We ran r2SCAN on a $\mathrm{Ag_{Ti}}$ center in rhombohedral Pb$_{2}$ZrTiO$_{6}$ (R3m) (remark: the spin is unsure) and found that its number of unpaired electrons per defect of charge 0 is 1, its number of unpaired electrons per defect of charge -2 is 1, its number of unpaired electrons per defect of charge -3 is 0.0, its Ag site-projected magnetic moment inside the PAW augmentation sphere, defect charge 0 is 0.33 Bohr magnetons and its Ag site-projected magnetic moment inside the PAW augmentation sphere, defect charge -2 is 0.49 Bohr magnetons.